DFT results

1. Mn2O3 [R-3], double counting: following, kelvin: 600: PBEsol+DMFT at 600 K, paramagnetic max. long-lived local moment m_z (DMFT, PM phase) 4.8 Bohr magnetons, maximum DMFT instantaneous local moment √⟨m_z²⟩ 4.81 Bohr magnetons